low-density amorphous InGaZnO$_4$ (4.75 g/cm³), O atom (bonded to 2 In and 1 Zn; 3.95 Å from the defect) at interstitial H (charge -1; as a hydroxyl; nearest metals Ga at 2.4 Å, Zn at 2.7 Å, In at 2.7 Å, In at 2.9 Å and Ga at 2.9 Å)
functional: HSE06 on r²SCAN geometries
remark: such values missed their lab check; a learned potential made the glass; it may ionize in a larger cell; metals trap two of the electrons, and in HSE06 such forms are almost never as stable as charge +1
NQCC C_Q for ¹⁷O: 4.86 MHz

the gas-phase silylation TaI5 + Si2H6 → Ta(SiH3)I4 + SiH3I
functional: CCSD(T)//ωB97X-D3(BJ)
remark: not checked against measurements
Δ$_r$H(298 K): 25.6 kJ/mol

W (110), bare, tetrakis(dimethylamido)hafnium adsorbed on a full inhibitor layer of 1,2-ethanedithiol (bound by ethanedithiol → C2H4* + 2 S* + H2; 2.0 per nm²), less one molecule per cell,, surface cell area 1.48 nm², p = 10 Pa
functional: transition-state theory on r²SCAN+rVV10
remark: not checked against measurements; with estimated vibrations
log₁₀ of the equilibrium fractional surface coverage of the undissociated molecule at 250 °C, reactions excluded: -5.1

amorphous indium gallium zinc oxide with an atomic ratio of In:Ga:Zn = 2:1:1, O atom (bonded to 4 In; 2.61 Å from the defect) at an O vacancy holding one H (charge -1; as H on metal; the missing O was bonded to 3 In and 1 Ga; nearest metals In at 1.8 Å, In at 2.4 Å, Ga at 2.6 Å, In at 3.5 Å and In at 3.6 Å)
functional: r2SCAN
remark: such values missed their lab check; a learned potential made the glass; it may ionize in a larger cell; metals trap two of the electrons, and in HSE06 such forms are almost never as stable as charge +1; includes a lasting rearrangement of the glass
NQCC C_Q for ¹⁷O: 2.80 MHz
electric field gradient asymmetry parameter: 0.13

the reaction Ru(C2H5)Cl3* → RuCl3* + C2H5* on Al-terminated RuAl(100)
functional: optB88-vdW//rev-vdW-DF2
remark: the same calculation in rev-vdW-DF2 missed its lab check
activation barrier relative to the adsorbed reactant: 1.35 eV

gas-phase DEA channel SnH$_2$(OH$_2$) + e⁻ → SnH(OH$_2$)⁻ (as loosely bound fragments) + H
functional: r²SCAN-D4//ωB97X-D3(BJ)
remark: not checked against measurements
thermochemical threshold at 0 K: 1.37 eV

Si–Ge bond cleavage in SiH$_2$(OH)-Ge(GeH$_3$)$_3$ (a cluster model of SiGe) by HF$_2$⁻ in aqueous solution, associative pathway, 3 additional explicit waters, etchant concentration 1 mol/L
functional: ωB97M-V/C-PCM//B3LYP-D4
remark: this method missed its lab check; the change with temperature is unreliable; ωB97M-V's barriers for Ge and SiGe are far above those from measured etch rates
decadic logarithm of the Eyring–Polanyi rate per bond in s⁻¹ at 80 °C with etchant at 1 mol dm⁻³: 2.4

gas-phase reaction ZrF(OH)3 → ZrF(OH)2 + OH
functional: a collision-limit estimate on r²SCAN-D4//PBE0-D3(BJ)
remark: not checked against measurements
upper-limit estimate of log10(k$_∞$ / s⁻¹) at T = 200 °C: -39.2
upper-limit estimate of log10(k$_∞$ / s⁻¹) at T = 300 °C: -29.4
upper-limit estimate of log10(k$_∞$ / s⁻¹) at T = 400 °C: -22.6

elementary step CH$_2$CO* + * → CH$_2$* + CO* on Si-terminated CoSi$_2$(111)
functional: rev-vdW-DF2
remark: this method missed its lab check
activation barrier relative to the adsorbed reactant: 1.11 eV
E$_{TS}$ − E(gas-phase reactant): -0.60 eV

splitting of a free ClO$_3$F molecule into neutral ClO$_2$F and O fragments
functional: PBE0-D3(BJ)//ωB97X-D3(BJ)
remark: not checked against measurements
bond dissociation energy (BDE) at 0 K: 2.23 eV

gas-phase reaction Zr(OEt)4 + H2S → Zr(OEt)3(SH) + EtOH
functional: transition-state theory on r²SCAN-D4//PBE0-D3(BJ)
remark: not checked against measurements; the saddle lies below the separated products; the barrier from the reactants' complex may be much higher
log10 of the pseudo-first-order rate constant in s⁻¹ at 100 Pa of co-reactant and 200 °C: 2.2
log10 of the pseudo-first-order rate constant in s⁻¹ at 100 Pa of co-reactant and 300 °C: 2.1
log10 of the pseudo-first-order rate constant in s⁻¹ at 100 Pa of co-reactant and 400 °C: 2.2

(2×1)-reconstructed Si(100) carrying one Cl on every dimer atom, etch step (*Ge)(*Si)SiCl2 + Cl(g) → (*Si)SiCl3 + *Ge• (Cl• breaking the Si-Ge back bond, from the Si side; once the site has reacted with 1 Cl2; Ge in place of one of the site's Si neighbours), A = 1.18 nm² per surface cell
functional: rev-vdW-DF2//r²SCAN+rVV10
remark: r2SCAN+rVV10 missed its lab check on barriers; includes the strain of a crowded layer; semilocal DFT tends to lower or remove radicals' barriers; without the halogen atom's spin-orbit coupling
E$_{TS}$ − E$_{separated}$ reactants: -0.52 eV

Ti(CH$_3$)$_2$* → Ti(CH$_3$)* + CH$_3$* on Si-terminated C54-TiSi$_2$(111)
functional: optB88-vdW//rev-vdW-DF2
remark: this method puts whole depositions too far uphill
energy of reaction with all species adsorbed separately: -0.30 eV

AsH$_3$ on the AlN(0001) surface with 3/4 ML NH$_2$ and 1/4 ML NH$_3$ on the top Al atoms, molecular adsorption, coverage 1.00 nm⁻²
functional: rev-vdW-DF2//r²SCAN+rVV10
remark: not checked against measurements; the slab has an unscreened polarization field
energy of adsorption, negative when adsorption is favorable: -0.20 eV

gaseous MoCl5(NMe3)⁻, anion of: pentachloro(trimethylamine)molybdenum
functional: ωB97M-V//ωB97X-D3(BJ)
ground state multiplicity M: 3

reactant complex of the gas-phase oxidative addition Rh(acac) + HCl → RhH(acac)Cl, triplet; acac: acetylacetonate
functional: ωB97X-D3(BJ)
Cl–H separation for the bond that undergoes scission in the reaction: 1.30 Å
MBO of the Cl–H bond that breaks in the reaction: 0.91
Rh–Cl distance (bond formed in the reaction): 2.51 Å
Mayer bond order (MBO) of the Rh–Cl bond created during the reaction: 0.38
Rh–H distance (bond formed in the reaction): 2.62 Å
Mayer bond order (MBO) of the Rh–H bond created during the reaction: 0.00

amorphous Al$_2$O$_3$ with 7.2 OH per 100 Å² of surface, reaction [C6H4N3]* + Mo(CO)6 → [C6H4N3]Mo(CO)5* + CO at a full inhibitor layer of benzotriazole (bound by benzotriazole + OH* → C6H4N3* + H2O; 3.6 per nm²), surface cell area 1.11 nm², p = 10 Pa
functional: transition-state theory on optB88-vdW//r²SCAN+rVV10
remark: not checked against measurements; one patch of a glass that a learned potential made; the slab has a lower form; with estimated vibrations
log10 of the net rate per site in s⁻¹ at 150 °C, ignoring competing reactions: -13.0
log10 of the net rate per site in s⁻¹ at 250 °C, ignoring competing reactions: -10.6
log10 of the net rate per site in s⁻¹ at 350 °C, ignoring competing reactions: -8.9

Ta(NH$_3$)Cl$_2$ adsorbate on an ε-TaN(10$\bar{1}$1) slab with N termination
functional: rev-vdW-DF2
Bader charge on the adsorbate (net): 0.59 e
Δφ on adsorption at 1.12 nm² per adsorbate: -0.25 eV
maximum harmonic vibrational wavenumber of the adsorbate: 3436 cm⁻¹

isolated Ru adatom on two pseudomorphic Ag layers grown on Ru(0001)
functional: r²SCAN+rVV10
remark: not checked against measurements; the adatom is metastable, as it's lower once it enters or rearranges the surface; the added element's arrangement is assumed
ΔE$_{hop}$, easy direction: 0.038 eV
exchange diffusion barrier with a surface atom: 0.626 eV

reaction Ru(Me-amd)2(CO)* → Ru(Me-amd)2* + CO* on Ru/Si-terminated CsCl-type RuSi(110), Me-amd: N,N'-dimethylacetamidinate
functional: harmonic transition-state theory on optB88-vdW//rev-vdW-DF2
remark: the same calculation in rev-vdW-DF2 missed its lab check on barriers
log10 k$_{fwd}$ (s⁻¹) at 200 °C: 0.7
log10 k$_{fwd}$ (s⁻¹) at 300 °C: 3.0
log10 k$_{fwd}$ (s⁻¹) at 400 °C: 4.5
log10 of the reverse rate constant in s⁻¹ at 300 °C, per site at unit coverages: -0.3

amorphous In-Ga-Zn oxide (In:Ga:Zn = 1:1:2), Zn atom (bonded to 5 O; 3.94 Å from the defect) at interstitial H (charge -1; as a hydroxyl; nearest metals Ga at 2.3 Å, Zn at 2.4 Å, Zn at 2.5 Å, Ga at 2.6 Å and In at 2.8 Å)
functional: r2SCAN
remark: such values missed their lab check; a learned potential made the glass; metals trap two of the electrons, and in HSE06 such forms are almost never as stable as charge +1; includes a lasting rearrangement of the glass
⁶⁷Zn quadrupolar coupling constant C_Q: 17.8 MHz
electric field gradient asymmetry parameter: 0.64

reaction Ni(tmeda)Cl2(g) + 2 Al(C2H5)3(g) → Ni(s) + 2 Al(C2H5)2Cl(g) + tmeda(g) + C2H4(g) + C2H6(g), tmeda: tetramethylethylenediamine
functional: r²SCAN+rVV10//rev-vdW-DF2
remark: this method missed its lab check, putting depositions too far uphill
reaction energy (electronic): -0.91 eV
ΔG$_{rxn}$ (200 °C, each gas at 1 bar): -2.56 eV
ΔG$_{rxn}$ (300 °C, each gas at 1 bar): -2.88 eV
ΔG$_{rxn}$ (400 °C, each gas at 1 bar): -3.18 eV

aqueous half-reaction [Cu(NO2)(H2O)5]⁺ + e⁻ ⇌ [Cu(NO2)(H2O)3] + 2 H2O, ligand, in any protonation state: nitrite
functional: PBE0-D3(BJ)/SMD//B3LYP-D4 with 12 explicit outer waters
remark: the method's mean absolute error on like measurements is 0.19 V
standard electrode potential relative to the standard hydrogen electrode (SHE): 0.27 V

native oxide of molybdenum, modeled as amorphous MoO$_3$ with 4.1 OH per nm², reaction [C6H6N]* + Hf(NMe2)4 → NMe2* + [C6H6N]Hf(NMe2)3 (Hf(NMe2)4 = tetrakis(dimethylamido)hafnium) at a full inhibitor layer of aniline (bound by aniline + OH* → C6H6N* + H2O; 2.7 per nm²), surface cell area 1.46 nm², p = 10 Pa
functional: transition-state theory on HSE06-D3(BJ)//r²SCAN+rVV10
remark: not checked against measurements; a structure isn't fully relaxed; an inhibitor lifts off the surface, over an unknown barrier; from a constrained structure, not a true saddle; its electronic state is in doubt; one patch of a glass that a learned potential made; with estimated vibrations
log10 of the net rate per site in s⁻¹ at 150 °C, ignoring competing reactions: -8.6
log10 of the net rate per site in s⁻¹ at 250 °C, ignoring competing reactions: -3.5
log10 of the net rate per site in s⁻¹ at 350 °C, ignoring competing reactions: -1.4